hexagonal TaMoC2 [P-6m2], 1 + 1 superlattice by DFT-r2SCAN -> electronic density of states near the Fermi level (within about 0.4 eV) 0.502 states/eV per atom
orthorhombic Sc3Ru2Fe [Cmmm] by DFT-HSE06 -> electronic density of states near the Fermi level (within about 0.4 eV) 0.370 states/eV per atom, spin polarization P close to the Fermi level -10.35 %, largest local spin magnetic moment μ_spin 2.969 Bohr magnetons
monoclinic Ta6FeRu [C2/m], 2 + 2 superlattice by DFT-r2SCAN -> electronic density of states near the Fermi level (within about 0.4 eV) 0.638 states/eV per atom
cubic PtIn2 [Fm-3m] by HSE12s -> electronic density of states near the Fermi level (within about 0.4 eV) 0.328 states/eV per atom, arithmetic mean of the Voigt and Reuss shear moduli 33.18 GPa, polycrystalline Young's modulus (Hill) 90.22 GPa, elastic tensor component C11 147.5 GPa, elastic tensor component C12 86.66 GPa, elastic tensor component C44 35.16 GPa
monoclinic MgCdScN [P2/m], 1 + 1 superlattice by DFT-r2SCAN -> electronic density of states near the Fermi level (within about 0.4 eV) 0.621 states/eV per atom
TaNbCr3Co [P2/m], 1 + 1 superlattice by SOGGA -> electronic density of states near the Fermi level (within about 0.4 eV) 1.307 states/eV per atom, spin polarization P close to the Fermi level -0.69 %, largest local spin magnetic moment μ_spin 0.398 Bohr magnetons
hexagonal TaTi [P-6m2], 3 + 3 superlattice by vdW-DF3-opt1 -> electronic density of states near the Fermi level (within about 0.4 eV) 1.368 states/eV per atom
hexagonal Mg2NiAl [P6_3/mmc] by DFT (LDA) -> electronic density of states near the Fermi level (within about 0.4 eV) 0.360 states/eV per atom